{"formula": "H₂O(ad) → OH(ad) + H(ad) on Cp/Ru(10-15) (Cp precoverage 1.8 × 10¹⁴ cm⁻²)", "case": "surface cell area 1.69 nm²", "xc": "rev-vdW-DF2", "remark": "this method missed its lab check on clean surfaces' barriers; the clean surface's cell may differ in width", "transition-state energy relative to that on the clean surface, both referenced to the gas phase [eV]": 0.27}